Calculated properties

r2SCAN molecular dynamics gives one impact of a neutral 8 eV He atom on clean W(100) surface (θ = 0° from the surface normal, impact parameter b = 0.42 Å (W, top layer) and 1.76 Å (W, depth 1.5 Å), T_slab = 0 K, depth = 0 at the topmost host atom, negative above) (remark: one trajectory, not a mean) an instantaneous separation r between the projectile and its nearest neighbour at 20.2 fs of 2.15 angstrom, an instantaneous separation r between the projectile and its nearest neighbour at 23.7 fs of 2.72 angstrom, an instantaneous separation r between the projectile and its nearest neighbour at 27.1 fs of 3.06 angstrom, an instantaneous separation r between the projectile and its nearest neighbour at 30.6 fs of 3.50 angstrom and an instantaneous separation r between the projectile and its nearest neighbour at 34 fs of 3.99 angstrom.
r2SCAN molecular dynamics gives one impact of a neutral 14.3 eV Xe atom on bare Pt(111) (incident at 45° from the normal, on a line that passes 1.30 Å from Pt at the top and 0.93 Å from Pt at the top, slab at 0 K, depths below the host's highest atom, negative above it) (remark: one trajectory, not a mean) an instantaneous separation r between the projectile and its nearest neighbour at 1.3 fs of 4.44 angstrom, an instantaneous separation r between the projectile and its nearest neighbour at 16.5 fs of 3.90 angstrom, an instantaneous separation r between the projectile and its nearest neighbour at 30.6 fs of 3.45 angstrom, an instantaneous separation r between the projectile and its nearest neighbour at 44.8 fs of 3.07 angstrom, an instantaneous separation r between the projectile and its nearest neighbour at 59 fs of 2.80 angstrom and an instantaneous separation r between the projectile and its nearest neighbour at 73.6 fs of 2.38 angstrom.
r2SCAN molecular dynamics gives one impact of a neutral 25 eV H atom on HfO₂(1̄11) (monoclinic, fluorinated, 18.3 F/nm²) (normal incidence, impact parameters 1.14 Å to F (1.0 Å above the surface) and 1.30 Å to Hf (0.5 Å below), slab at 0 K, depth measured from the topmost host atom, positive inward) (remark: one trajectory, not a mean) an instantaneous separation r between the projectile and its nearest neighbour at 5.7 fs of 1.31 angstrom, an instantaneous separation r between the projectile and its nearest neighbour at 6.7 fs of 1.04 angstrom, an instantaneous separation r between the projectile and its nearest neighbour at 14.8 fs of 1.14 angstrom, an instantaneous separation r between the projectile and its nearest neighbour at 25.5 fs of 1.10 angstrom, an instantaneous separation r between the projectile and its nearest neighbour at 30.4 fs of 0.58 angstrom and an instantaneous separation r between the projectile and its nearest neighbour at 34.3 fs of 1.08 angstrom.
r2SCAN molecular dynamics gives one impact of a neutral 50 eV Ar atom on bare Si(100), with buckled dimers (p(2×2)) (incident at 75° from the normal, on a line that passes 1.56 Å from Si at the top and 1.55 Å from Si 0.7 Å below the top, slab at 0 K, depths below the host's highest atom, negative above it) (remark: one trajectory, not a mean) an instantaneous separation r between the projectile and its nearest neighbour at 25.9 fs of 2.85 angstrom, an instantaneous separation r between the projectile and its nearest neighbour at 30.1 fs of 2.34 angstrom, an instantaneous separation r between the projectile and its nearest neighbour at 38.8 fs of 1.79 angstrom, an instantaneous separation r between the projectile and its nearest neighbour at 52 fs of 2.85 angstrom, an instantaneous separation r between the projectile and its nearest neighbour at 79.2 fs of 2.75 angstrom and an instantaneous separation r between the projectile and its nearest neighbour at 106.1 fs of 3.30 angstrom.
r2SCAN molecular dynamics predicts that one impact of a neutral 66 eV Ar atom on (0001) plane of graphite (projectile launched perpendicular to the surface, aimed to miss one top-layer carbon atom by 0.70 Å and another by 0.72 Å, 0 K target, depths taken from the highest host atom, negative above it) (remark: one trajectory, not a mean) has an instantaneous separation r between the projectile and its nearest neighbour at 23.8 fs of 1.76 angstrom, an instantaneous separation r between the projectile and its nearest neighbour at 31.4 fs of 2.19 angstrom, an instantaneous separation r between the projectile and its nearest neighbour at 135.1 fs of 2.69 angstrom, an instantaneous separation r between the projectile and its nearest neighbour at 305.7 fs of 2.19 angstrom, an instantaneous separation r between the projectile and its nearest neighbour at 476.9 fs of 2.78 angstrom and an instantaneous separation r between the projectile and its nearest neighbour at 681.1 fs of 4.28 angstrom.